DFT results

formula; symmetry; system; method; remark; result
Si; -; substitutional Ga atom next to Mn at an interstitial site, spin-polarized, total moment 5 μB at charge state +1 and 4 μB at charge state 0; r2SCAN + one-dimensional multiphonon theory with HSE06 coupling; "the carrier changes its orbital on the way; from an extrapolated curve; other routes probably dominate; such values missed their lab check badly, and real capture can be far faster"; direct multiphonon capture cross-section at 300 K (electron capture at charge +1) 8.3e-16 cm²
bixbyite In₂O₃; -; Mn-on-In substitution, In site with 6 O ligands, mean bond length 2.19 Å, net spin moment 3 μB when the charge is +1 and 4 μB when it is 0, metastable geometry at charge +1; DD-r2SCAN + one-dimensional multiphonon theory with HSE06 coupling; "from an extrapolated curve; other routes probably dominate; depends on where the coupling is taken; such values missed their lab check badly, and real capture can be far faster"; direct multiphonon capture cross-section at 300 K (electron capture at charge +1) 1.7e-17 cm²
beta-Si3N4; P63/m; C on Si's site next to Hf on Si's site, net spin 0 μB at charge 0 and 1 μB at charge -1; r2SCAN + one-dimensional multiphonon theory with HSE06 coupling; "depends on where the coupling is taken; such values missed their lab check badly, and real capture can be far faster"; direct multiphonon capture cross-section at 300 K (electron capture at charge 0) 5.9e-21 cm²
cubic Y₂O₃; No. 206; vanadium-on-Y substitution, 6-fold O-coordinated Y site, mean distance 2.28 Å, total magnetic moment 1 μB for q = +3 and 0 μB for q = +2; HISS + one-dimensional multiphonon theory with HSE06 coupling; "the host also self-traps holes; the repulsion is overstated; such values missed their lab check badly, and real capture can be far faster"; direct multiphonon capture cross-section at 300 K (hole capture at charge +2) 7.6e-23 cm²
cubic Sc2O3; Ia-3; vacancy of Sc, on the Sc site with 6 O neighbours at a mean 2.12 Å, net spin 0 μB at charge -1 and 1 μB at charge -2, in a metastable form at charge -2; DD-r2SCAN + one-dimensional multiphonon theory with HSE06 coupling; "one charge is never the lowest (negative U); a lower electronic state was found; the carrier changes its orbital on the way; one vibration describes it poorly; other routes probably dominate; such values missed their lab check badly, and real capture can be far faster"; direct multiphonon capture cross-section at 300 K (hole capture at charge -2) 2e-15 cm²
MgO; -; Ga-on-Mg substitution, spin-polarized, total moment 1 μB at charge state 0 and 0 μB at charge state -1; HSE06 + one-dimensional multiphonon theory; "one charge is never the lowest (negative U); near or past the s-wave limit, so it only shows fast capture; such values missed their lab check badly, and real capture can be far faster"; "direct multiphonon capture cross-section at 300 K (electron capture at charge 0) 1.6e-13 cm²; direct multiphonon capture cross-section at 150 K (electron capture at charge 0) 2.4e-13 cm²; direct multiphonon capture cross-section at 450 K (electron capture at charge 0) 1.2e-13 cm²; direct multiphonon capture coefficient at 300 K (electron capture at charge 0) 3.1e-06 cm³/s; activation energy of the capture cross-section near 300 K (electron capture at charge 0) -0.02 eV"
InGaZnO4; P2/m; Si on Ga's site next to a vacancy of Ga, with its cations ordered, net spin 1 μB at charge +1 and 0 μB at charge 0; DD-r2SCAN + one-dimensional multiphonon theory with HSE06 coupling; "one charge is never the lowest (negative U); other routes probably dominate; such values missed their lab check badly, and real capture can be far faster"; direct multiphonon capture cross-section at 300 K (electron capture at charge +1) 5.8e-17 cm²
GaN; -; Ca-on-Ga substitution next to a P-on-N substitution, spin-polarized, total moment 1 μB at charge state 0 and 0 μB at charge state -1; HSE06 + one-dimensional multiphonon theory; "the pair isn't bound at some charges; from an extrapolated curve; other routes probably dominate; such values missed their lab check badly, and real capture can be far faster"; "direct multiphonon capture cross-section at 300 K (hole capture at charge -1) 1.5e-17 cm²; direct multiphonon capture cross-section at 150 K (hole capture at charge -1) 1.3e-17 cm²; direct multiphonon capture cross-section at 450 K (hole capture at charge -1) 2.1e-17 cm²; direct multiphonon capture coefficient at 300 K (hole capture at charge -1) 1.5e-10 cm³/s; activation energy of the capture cross-section near 300 K (hole capture at charge -1) 0.02 eV"
ordered Hf₀.₅Zr₀.₅O₂; No. 7; W-on-Hf substitution next to H at an interstitial site, spin-polarized, total moment 0 μB at charge state +3 and 1 μB at charge state +2; r2SCAN + one-dimensional multiphonon theory with HSE06 coupling; "the pair isn't bound at some charges; the host also self-traps holes; such values missed their lab check badly, and real capture can be far faster"; direct multiphonon capture cross-section at 300 K (hole capture at charge +2) 4.3e-24 cm²
o-HfO₂; No. 29; N-on-O substitution, O site with 3 Hf ligands, mean bond length 2.10 Å, net spin moment 1 μB when the charge is +2 and 0 μB when it is +1, metastable geometry at charge +1; DD-r2SCAN + one-dimensional multiphonon theory with HSE06 coupling; such values missed their lab check badly, and real capture can be far faster; direct multiphonon capture cross-section at 300 K (hole capture at charge +1) 1e-20 cm²
monoclinic ZrO₂; -; Zr self-interstitial, spin-polarized, total moment 0 μB at charge state +4 and 1 μB at charge state +3; DD-r2SCAN + one-dimensional multiphonon theory with HSE06 coupling; "an unsure charge correction; from an extrapolated curve; other routes probably dominate; such values missed their lab check badly, and real capture can be far faster"; direct multiphonon capture cross-section at 300 K (electron capture at charge +4) 1.8e-22 cm²
zincblende BAs; -; As on the B site, spin-polarized, total moment 1 μB at charge state +1 and 0 μB at charge state 0; HISS + one-dimensional multiphonon theory with HSE06 coupling; "from an extrapolated curve; other routes probably dominate; such values missed their lab check badly, and real capture can be far faster"; direct multiphonon capture cross-section at 300 K (electron capture at charge +1) 5.2e-22 cm²
α-quartz SiO₂; -; Mg-on-Si substitution next to an O monovacancy, total magnetization (μB): 1 for q = -1, 0 for q = -2, metastable minimum for q = -2; r2SCAN + one-dimensional multiphonon theory with HSE06 coupling; "the repulsion is overstated; depends on where the coupling is taken; such values missed their lab check badly, and real capture can be far faster"; direct multiphonon capture cross-section at 300 K (electron capture at charge -1) 1.8e-18 cm²
4H-SiC; P63mc; Si on C's site next to a vacancy of C, on the quasi-cubic site of C and the quasi-cubic site of C, net spin 0 μB at charge +2 and 1 μB at charge +1; r2SCAN + one-dimensional multiphonon theory with HSE06 coupling; "from an extrapolated curve; other routes probably dominate; such values missed their lab check badly, and real capture can be far faster"; direct multiphonon capture cross-section at 300 K (electron capture at charge +2) 1.7e-20 cm²
quartz-type GeO₂; -; O monovacancy, spin-polarized, total moment 0 μB at charge state +2 and 1 μB at charge state +1; HISS + one-dimensional multiphonon theory with HSE06 coupling; "one charge is never the lowest (negative U); one vibration describes it poorly; an unsure charge correction; the carrier changes its orbital on the way; from an extrapolated curve; other routes probably dominate; such values missed their lab check badly, and real capture can be far faster"; direct multiphonon capture cross-section at 300 K (electron capture at charge +2) 5.6e-18 cm²
rutile TiO2; P42/mnm; Rh on Ti's site, net spin 3 μB at charge +2 and 2 μB at charge +1; r2SCAN + one-dimensional multiphonon theory with HSE06 coupling; "depends on the cell's size; other routes probably dominate; such values missed their lab check badly, and real capture can be far faster"; direct multiphonon capture cross-section at 300 K (electron capture at charge +2) 1.2e-23 cm²
alpha-Al₂O₃; -; Ta at an interstitial site, total magnetization (μB): 2 for q = -1, 1 for q = -2, metastable minimum for q = -1; r2SCAN + one-dimensional multiphonon theory with HSE06 coupling; "one charge is never the lowest (negative U); such values missed their lab check badly, and real capture can be far faster"; direct multiphonon capture cross-section at 300 K (electron capture at charge -1) 5.2e-19 cm²
diamond-cubic Ge; Fd-3m; C on Ge's site next to P on Ge's site, net spin 0 μB at charge +1 and 1 μB at charge 0; DD-r2SCAN + one-dimensional multiphonon theory with HSE06 coupling; "a lower electronic state was found; the pair isn't bound at some charges; one vibration describes it poorly; other routes probably dominate; such values missed their lab check badly, and real capture can be far faster"; direct multiphonon capture cross-section at 300 K (hole capture at charge 0) 1.1e-19 cm²
zinc-blende GaAs; F-43m; S on As's site next to a vacancy of As, net spin 0 μB at charge +2 and 1 μB at charge +1; r2SCAN + one-dimensional multiphonon theory with HSE06 coupling; "one charge is never the lowest (negative U); the pair isn't bound at some charges; the carrier changes its orbital on the way; one vibration describes it poorly; from an extrapolated curve; other routes probably dominate; such values missed their lab check badly, and real capture can be far faster"; direct multiphonon capture cross-section at 300 K (electron capture at charge +2) 1e-14 cm²
AlN; -; Sb-on-N substitution, spin-polarized, total moment 1 μB at charge state +1 and 0 μB at charge state 0; HSE06 + one-dimensional multiphonon theory; "the carrier changes its orbital on the way; from an extrapolated curve; such values missed their lab check badly, and real capture can be far faster"; "direct multiphonon capture cross-section at 300 K (hole capture at charge 0) 9.1e-19 cm²; direct multiphonon capture cross-section at 150 K (hole capture at charge 0) 5.5e-19 cm²; direct multiphonon capture cross-section at 450 K (hole capture at charge 0) 2.2e-18 cm²; direct multiphonon capture coefficient at 300 K (hole capture at charge 0) 8.4e-12 cm³/s; activation energy of the capture cross-section near 300 K (hole capture at charge 0) 0.04 eV"
ZnTe; F-43m; vacancy of Zn, net spin 0 μB at charge 0 and 1 μB at charge -1; HSE06 + one-dimensional multiphonon theory; "the spin is unsure; one vibration describes it poorly; other routes probably dominate; such values missed their lab check badly, and real capture can be far faster"; "direct multiphonon capture cross-section at 300 K (electron capture at charge 0) 6.6e-19 cm²; direct multiphonon capture cross-section at 150 K (electron capture at charge 0) 1.4e-19 cm²; direct multiphonon capture cross-section at 450 K (electron capture at charge 0) 1.2e-18 cm²; direct multiphonon capture coefficient at 300 K (electron capture at charge 0) 2.3e-11 cm³/s; activation energy of the capture cross-section near 300 K (electron capture at charge 0) 0.05 eV"
bromellite (BeO); -; O monovacancy, spin-polarized, total moment 1 μB at charge state +1 and 0 μB at charge state 0; HSE06 + one-dimensional multiphonon theory; "other routes probably dominate; such values missed their lab check badly, and real capture can be far faster"; "direct multiphonon capture cross-section at 300 K (electron capture at charge +1) 2.1e-24 cm²; direct multiphonon capture cross-section at 150 K (electron capture at charge +1) 1.6e-24 cm²; direct multiphonon capture cross-section at 450 K (electron capture at charge +1) 9.6e-24 cm²; direct multiphonon capture coefficient at 300 K (electron capture at charge +1) 3.2e-17 cm³/s; activation energy of the capture cross-section near 300 K (electron capture at charge +1) 0.06 eV"
alpha-SnO; -; O monovacancy, spin-polarized, total moment 0 μB at charge state +2 and 1 μB at charge state +1; HISS + one-dimensional multiphonon theory with HSE06 coupling; "one charge is never the lowest (negative U); from an extrapolated curve; near or past the s-wave limit, so it only shows fast capture; such values missed their lab check badly, and real capture can be far faster"; direct multiphonon capture cross-section at 300 K (electron capture at charge +2) 5.1e-13 cm²
CdTe; -; Ge-on-Cd substitution, spin-polarized, total moment 1 μB at charge state +1 and 0 μB at charge state 0; HISS + one-dimensional multiphonon theory with HSE06 coupling; "other routes probably dominate; depends on where the coupling is taken; such values missed their lab check badly, and real capture can be far faster"; direct multiphonon capture cross-section at 300 K (hole capture at charge 0) 5.8e-22 cm²